formula, space group, system, theory, result
Sr₃Mg₂Ag₂Bi₄, #164, +2.4% (0001) biaxial strain, SCAN0, calculated E_g^dir 0.556 eV
Li₅NBr₂, #71, +3% (001) biaxial strain, GLLB-SC, calculated E_g^dir 4.913 eV
TiPt₂S₅Se, #8, under uniaxial strain of +0.75% in the [100] direction, GLLB-SC, calculated E_g^dir 1.247 eV
ordered MgCu₂Si₀.₅Ge₀.₅S₃Se, #8, P = 5 GPa, DSH, calculated E_g^dir 2.801 eV
PbF₄, #15, -, HSE06+D3, calculated E_g^dir 3.449 eV
cubic antiperovskite Sr₃SnO, -, +1.5% [110]/[001] shear strain, SOGGA11-X, calculated E_g^dir 1.452 eV; strain energy 0.848 meV/atom; τ_shear 0.665 GPa
Pb₂MgSi₂O₇, #113, fixed Ca₂MgSi₂O₇ cell, HSE06, calculated E_g^dir 3.785 eV
W₃Se₅Te, #8, -, mTASK, calculated E_g^dir 1.709 eV